Computed values

| Formula | System | Theory | Remark | Energy as two hydroxyls less that as the whole molecule [eV] |
|---|---|---|---|---|
| water interstitial (H2O or 2 OH) in a-InGaZnO₄ (low density, 5.53 g cm⁻³) | at a site beside a void where it rests at charge 0 as two hydroxyls, with O bonded to In at 2.14 Å, In at 2.21 Å, In at 2.26 Å, and O bonded to In at 2.14 Å, In at 2.20 Å | HISS | a learned potential made the glass; not checked against measurements, and a related check on crystals missed; one site in one model; includes a lasting rearrangement of the glass | -0.63 |